trigonal tellurium, ε$_{biax}$ = +1.5% in the (0001) plane | SevenNet-l3i5+D3(BJ) (machine-learned potential) | lowest zone-center optical phonon frequency (negative if imaginary) 56.42 1/cm
Be3Mn (Pm-3m) | GGA-PBEsol | lowest zone-center optical phonon frequency (negative if imaginary) 478.4 1/cm
ordered Cd$_{0.5}$Hg$_{0.5}$Te (#115) | GGA-PBEsol | lowest zone-center optical phonon frequency (negative if imaginary) 26.00 1/cm
AgAsO$_3$ (#15), shear strain of +3.6% between the [100] and [010] directions | GGA-PBE | lowest zone-center optical phonon frequency (negative if imaginary) 33.60 1/cm
BAlN2 (Pmn21) | GGA-PBEsol | lowest zone-center optical phonon frequency (negative if imaginary) 280.1 1/cm
TaSi3C4 (P3m1) | GFN1-xTB (tight binding) | lowest zone-center optical phonon frequency (negative if imaginary) 57.83 1/cm
Cu3Au-type InMg$_3$ | GGA-PBE | lowest zone-center optical phonon frequency (negative if imaginary) 123.7 1/cm
alpha-tin (#227), uniaxially strained by -0.8% along [001] | PET-OMAD-S (machine-learned potential) | lowest zone-center optical phonon frequency (negative if imaginary) 183.2 1/cm
ordered Sn$_{0.125}$Si$_{0.875}$ (#215), biaxially strained by +1% in the (001) plane, cell otherwise fixed | GFN1-xTB (tight binding) | lowest zone-center optical phonon frequency (negative if imaginary) 78.37 1/cm
alpha-GeSe (Pnma) | rVV10 | lowest zone-center optical phonon frequency (negative if imaginary) 23.26 1/cm
ordered GaP$_{0.5}$As$_{0.5}$ (#156), shear strain of +1.5% between the [11$\bar{2}$0] and [1$\bar{1}$00] directions | PET-OMat-S+D3(BJ) (machine-learned potential) | lowest zone-center optical phonon frequency (negative if imaginary) 56.08 1/cm
ordered Mg$_{0.25}$Cd$_{0.75}$S$_{0.5}$Se$_{0.5}$ (#156) | PBEsol+D3 | lowest zone-center optical phonon frequency (negative if imaginary) 19.07 1/cm